Computed values

We ran DFT (PBEsol) on PbAsO$_{2}$I (space group No. 63) (remark: doubtful: two programs disagree under PBEsol) and found that its ε(0) is 35.2.
We ran BLYP on Mg$_{2}$RuH$_{6}$ (space group No. 225) and found that its ε(0) is 26.2.
When Be$_{2}$ZnSSe$_{2}$ (space group No. 36) is calculated with r2SCAN meta-GGA, the ε(0) is 8.0.
We ran DFT (PBEsol) on Mg$_{2}$C (space group No. 225) ((110) plane strained biaxially by +2.25%) (remark: doubtful) and found that its ε(0) is 18.2.
When ZnN6 (space group C2) is calculated with DFT (PBEsol), the ε(0) is 5.1.
When MgCd3SeTe3 (space group Pmm2) (+2% uniaxial strain along [010], other dimensions held) is calculated with r2SCAN meta-GGA, the ε(0) is 10.0.
We ran DFT (PBEsol) on Be$_{4}$CdTe$_{5}$ (space group No. 119) and found that its ε(0) is 9.5.
We ran r2SCAN meta-GGA on Ga4Se2Te3S (space group P1) (remark: doubtful) and found that its ε(0) is 11.1.
When RbLiCdO$_{2}$ (space group No. 12) ((001) plane strained biaxially by +3%) is calculated with r2SCAN meta-GGA, the ε(0) is 9.3.
When monoclinic MgWO$_{4}$ ([100]–[010] shear strain: +3.38%) is calculated with r2SCAN+D3(BJ), the ε(0) is 13.1. Measurements on unstrained MgWO4 (P2/c) find a static permittivity of 18 (298 K, eps22 component, 5-500 kHz).
We ran DFT (PBEsol) on Zn$_{2}$ZrO$_{4}$ (space group No. 74) and found that its ε(0) is 19.4.
We ran DFT-LDA on MgBe3Se4 (space group P-43m) and found that its ε(0) is 8.0.
When HfGeO4 (space group I41/a) (-1.2% biaxial strain in the (001) plane) is calculated with r2SCAN meta-GGA, the ε(0) is 15.9.
We ran r2SCAN+D3(BJ) on BaB$_{2}$GeO$_{6}$ (space group No. 148) (uniaxial strain ε = -1.5% along [0001]) and found that its ε(0) is 9.7.
We ran DFT (PBEsol) on CaHOF (space group No. 160) ((0001) plane strained biaxially by -0.8%) and found that its ε(0) is 5.6.
When K$_{2}$LaYO$_{4}$ (space group No. 10) ([010]–[001] shear strain: +1.12%) is calculated with DFT (PBEsol), the ε(0) is 17.2.
We ran DFT (PBEsol) on KTlSeS (space group No. 46) (uniaxial strain ε = +0.75% along [010]) (remark: doubtful) and found that its ε(0) is 12.6.
We ran r2SCAN meta-GGA on ordered BeZnTe$_{0.5}$Se$_{1.5}$ (space group No. 6) ((100) plane strained biaxially by +1%) and found that its ε(0) is 9.0.
When K$_{3}$MoO$_{3}$F$_{3}$ (space group No. 146) is calculated with DFT (PBEsol), the ε(0) is 7.0.
We ran DFT (PBEsol) on ordered Cs$_{0.5}$K$_{0.25}$Rb$_{0.25}$CaSb (space group No. 107) (-1.5% axial strain along [100] at fixed cross-section) and found that its ε(0) is 11.9.
We ran DFT (PBEsol) on monoclinic Na2Ga2TeSe3 (space group C2, no. 5) and found that its ε(0) is 10.0.
When CdHgBe5S7 (space group R3m) is calculated with r2SCAN meta-GGA, the ε(0) is 9.9.
When KBiSe$_{2}$ (space group No. 160) (under 3 GPa) is calculated with DFT (PBEsol), the ε(0) is 25.4.
We ran r2SCAN meta-GGA on CsKH2 (space group R3m) and found that its ε(0) is 7.6.
We ran N12 on ordered Mg$_{0.5}$Hg$_{0.25}$Zn$_{0.25}$Te (space group No. 25) (remark: doubtful) and found that its ε(0) is 11.9.
When cubic CaSiO3 perovskite (space group Pm-3m) (+3% biaxial strain in the (110) plane) is calculated with DFT-LDA, the ε(0) is 28.1. Experiment gives unstrained CaSiO3 (wollastonite, P-1) a static permittivity of 6 (at 10 kHz).
When LiZn$_{2}$GaS$_{4}$ (space group No. 121) is calculated with r2SCAN+D4, the ε(0) is 7.9.
We ran DFT-LDA on CsAlH$_{4}$ (space group No. 216) and found that its ε(0) is 5.4.
When K$_{2}$SnSe$_{3}$ (space group No. 2) ((001) plane strained biaxially by -1.5%) is calculated with DFT (PBEsol), the ε(0) is 8.9.
When ordered K$_{0.4}$Li$_{0.6}$I (space group No. 12) is calculated with DFT (PBEsol), the ε(0) is 8.3.
We ran DFT (PBEsol) on K$_{3}$La$_{3}$S$_{3}$Te$_{2}$Se (space group No. 8) and found that its ε(0) is 13.1.
When LiCd$_{2}$AlO$_{4}$ (space group No. 121) is calculated with r2SCAN meta-GGA, the ε(0) is 8.6.